Computed values

A surface Hf atom (bonded to 6 O; 1.5 Å below the adsorbate-free surface's top heavy atom) beside the adsorbed product of the step O-H* + (O)2Hf(NEtMe)2* → (O)3Hf(NEtMe)* + HNEtMe (earlier: Hf(NEtMe)4 binds at O-H and loses NEtMe as HNEtMe, then the grafted group loses NEtMe as HNEtMe to another O-H) on hydroxylated monoclinic HfO$_{2}$ (001) facet with 7.6 μ-OH groups per nm² (coverage 0.95 per nm²) was studied in PBEsol ΔSCF on r2SCAN+rVV10 geometries (remark: its lab check passed, but had no case like this; the product may have lower forms; less sure for a transition metal in a compound), where its Hf 4f7/2 core-level shift with respect to the substrate line equals -0.42 eV.